DFT results

PBEsol predicts that HfTiAg [I4mm, no. 107] has a lowest optical phonon at the zone centre (negative if imaginary) of 111.2 cm⁻¹.